Computed values

We ran PBEsol on Rb2N2O3Se2S (Pm) (remark: doubtful: the cell and its end members may not have kept one structure) and found that its mixing energy relative to Rb2N2O3S3 and Rb2N2O3Se3 in the Pm structure is 37.49 meV/atom.